Calculated properties

Ba6Si (P21/m) by r²SCAN => heat of formation -0.19 eV atom⁻¹
orthorhombic BiFe2TaO8 (Imm2, No. 44) by r²SCAN+U => density ρ 7.48 g/cm^3
monoclinic Be15Al4O21(130) surface (Cm, No. 8) by r²SCAN (remark: may be polar) => E_surf 1.71 J m-2
monoclinic Ta2NbO8 (P2, No. 3) by HSE => computed E_g 3.73 eV